Calculated properties

Within PBEsol on HSE06 geometries, the H-Mg pair (H_{i}–Mg_{Zr}) in m-zirconia (charge 0, spin 1/2, about C1 symmetry, nucleus: Zr with 7 O at 2.05 to 2.31 Å, 2.12 Å from the atom with the most spin) (remark: this charge is never the stable one; the isotropic part is numerically unsure by about 3 MHz; the isotropic part lacks core polarization) is found to have an isotropic ⁹¹Zr hyperfine coupling a of 7.20 MHz.
Within DD-PBE0 on HSE06 geometries, the F-C pair (F_{O}–C_{O}) in ordered Hf0.5Zr0.5O2 [Pc, monoclinic] (polar orthorhombic phase, Hf and Zr in alternate (001) planes, charge 0, spin 1/2, on the O site with 1 Hf and 2 Zr at a mean 2.11 Å and the O site with 2 Hf and 2 Zr at a mean 2.19 Å, about C1 symmetry, nucleus: Zr with 6 O at 2.04 to 2.32 Å and 1 C at 2.22 Å, 2.22 Å from the atom with the most spin) (remark: this charge is never the stable one; the isotropic part is numerically unsure by about 3 MHz; the isotropic part lacks core polarization) is found to have an isotropic ⁹¹Zr hyperfine coupling a of -34.3 MHz.